Computed values

Within DFT (r2SCAN), a neutral gold vacancy (V_Au) in Au₃InSnBi in R3 (24-atom host supercell, chemical potentials taken from the elemental phases) (remark: doubtful: it includes the strain energy of another functional's geometry) is found to have a formation energy of 0.31 eV. Within DFT-PBEsol, a neutral oxygen vacancy (V_O) (site 2 of 2) in La₂NiGaO₆ in C2/m (40-atom host supercell, chemical potentials taken from the elemental phases) is found to have a formation energy of 2.61 eV. Neutral antisite magnesium on the tin sublattice (Mg_Sn) (site 1 of 2) in ordered Mg₀.₅Hg₀.₅SnSe₂ in P2/m (32-atom host supercell, chemical potentials taken from the elemental phases) was studied in DFT (r2SCAN), where its formation energy equals -2.04 eV. Within PET-OMat-S+D3(BJ) (machine-learned potential), a neutral iodine vacancy (V_I) in Ca₂NI in P6₃/mmc (32-atom host supercell, chemical potentials taken from the elemental phases) is found to have a formation energy of 3.59 eV. A neutral Sr interstitial in SrRuAlO6 in P312 (27-atom cell, from the pure elements) was studied in r2SCAN+D3(BJ) (remark: doubtful: it includes the strain energy of another functional's geometry), where its formation energy equals -5.76 eV. Neutral antisite selenium on the copper sublattice (Se_Cu) in a sheet of Cu₂Sb₂Se₅ (36-atom host supercell, chemical potentials taken from the elemental phases) was studied in vdW-DF (remark: doubtful: it includes the strain energy of another functional's geometry), where its formation energy equals 0.54 eV. Within DFT (r2SCAN), a neutral germanium vacancy (V_Ge) (site 3 of 6) in ordered Sn₀.₂₅Ge₀.₇₅Se₀.₁₂₅Te₀.₈₇₅ in P1 (32-atom host supercell, chemical potentials taken from the elemental phases) (remark: doubtful: it includes the strain energy of another functional's geometry) is found to have a formation energy of -0.12 eV. Within DFT (r2SCAN), neutral antisite copper on the palladium sublattice (Cu_Pd) in ordered Zr₀.₅Ti₀.₅PdCuAl in P4̄m2 (32-atom host supercell, chemical potentials taken from the elemental phases) is found to have a formation energy of 0.90 eV.